Computed values

Crystal & System & Method & Remark & Number of contacts per unit area between film O and electrode Al atoms [per nm²] & Shortest contact distance between film O and electrode Al atoms [Å] & Mean contact distance between the film's oxygen and the electrode's aluminum atoms [Å] & Number of contacts per unit area between film Ba and electrode Al atoms [per nm²] & Shortest contact distance between film Ba and electrode Al atoms [Å] & Mean contact distance between the film's barium and the electrode's aluminum atoms [Å] \\
\hline
short-circuited Al/BaTiO3/Al heterostructure (tetragonal P4mm film, all layers (001)-oriented) & 16 cation planes thick, ending in TiO2 below and BaO above, fcc Al strained to fit the film, started as one domain, polarized toward the top interface, polarity named as it started, at the interface that the polarization points toward & r2SCAN+rVV10 & not checked against measurements; the film split into two opposed domains, so its polarization and field are only means; an electrode reconstructed & 6.4 & 1.78 & 1.78 & 31.8 & 3.32 & 3.57 \\